Computed values

Compound; Space group; Case; Theory; Remark; Result
W3Ge2Si4; I4/mmm; neutral Si vacancy (next to 4 Ge, 1 Si and 5 W), 36-atom cell, from the pure elements; r²SCAN; doubtful: it includes the strain energy of another functional's geometry; formation energy 1.74 eV
Sc3In; -; (111)-oriented slab, thickness t ≈ 8 Å; LDA; -; density of states within about 0.2 eV of the Fermi level 1.677 states/eV per atom